(101) surface of α-cristobalite SiO2 with a single-silanol density of 4.9 nm⁻², Si atom (in a molecule with no bond to the surface; bonded to H, 2 O and C) of intact adsorbed SiHMe(OEt)2, surface concentration Γ = 0.61 nm⁻²
functional: r²SCAN+rVV10
length of the Si–H bond: 1.49 Å
length of the Si–O bond: 1.65 Å
length of the Si–C bond: 1.84 Å
height along the surface normal, measured from the adsorbate-free slab's topmost heavy atom: 2.3 Å

TiO2(101) (anatase, clean surface), Si atom (bonded to 2 H and 2 Cl) of intact adsorbed SiH2Cl2, surface concentration Γ = 0.86 nm⁻²
functional: r²SCAN+rVV10
remark: at best metastable, as a reacted form is lower
length of the Si–H bond: 1.47 Å
length of the Si–Cl bond: 2.06 Å
height along the surface normal, measured from the adsorbate-free slab's topmost heavy atom: 2.5 Å

bare Cu(100), Si atom (in ClH2Si; bonded to 2 H and Cl, and to 4 Cu of the surface) of the adsorbed product of the step SiH2Cl2 → SiH2Cl* + Cl*, coverage 0.99 per nm²
functional: r²SCAN+rVV10
remark: the product may have lower forms
length of the Si–H bond: 1.62 Å
length of the Si–Cl bond: 2.07 Å
shortest Si–Cu bond length to the surface: 2.37 Å
d_max(Si–Cu_surf): 2.41 Å
height along the surface normal, measured from the adsorbate-free slab's topmost heavy atom: 1.6 Å

cubic Y2O3 (space group Ia-3), Si on Y's site next to interstitial H, charge 0, C3 symmetry
functional: PBEsol at r²SCAN's lattice
remark: the structure may be metastable in r2SCAN
d(Si–H) at the defect: 1.471 Å